Cd2ZnSe3 (Cc); r²SCAN; lowest zone-center optical phonon frequency (negative if imaginary) 38.10 1/cm
tetragonal TiMo₅Ir₂ (P4̄m2, No. 115); PBEsol; lowest zone-center optical phonon frequency (negative if imaginary) 83.20 1/cm